formula; space group; method; result
C8H9NS; P2_1/c; r2SCAN + spin-orbit coupling; "valence spin splitting 0.00 meV; valence spin splitting coefficient α 0.00 eV Å; conduction spin splitting 0.00 meV; conduction spin splitting coefficient α 0.00 eV Å"
Co2Mn8C; Pmmm; r2SCAN; formation energy 0.00 eV/atom
Mg3Ni2PdIn3; P-62m; r2SCAN; "wavelength (dip in reflectance) 580 nm; reflectance (dip in reflectance) 52 %"
InMnLaTe3; Cmcm; r2SCAN+rVV10; "quadrupole coupling size (Mn) 14.8 MHz; highest NQR line (Mn) 4.44 MHz; field gradient Vzz (In) -2.46 ×10²¹ V/m²; field gradient's asymmetry (In) 0.01; quadrupole coupling size (In) 45.9 MHz; highest NQR line (In) 7.65 MHz"